| compound | case | method | remark | absolute IR intensity A per cell (E-field perpendicular to the surface) [km/mol] |
|---|---|---|---|---|
| amorphous SiO₂ surface with 4.1 OH groups per nm² | band of the antisymmetric N-C stretch of CH3 bonded to N (the higher in wavenumber of 2 such; one mode per cell) at the reacting site after the step O-H* + SiMe2(NMe2)2 → O-SiMe(NMe2)2* + CH4, 1.5 nm² supercell | r2SCAN+rVV10 | not checked against measurements; one small patch, and a learned potential made the glass; the product may have lower forms | 39 |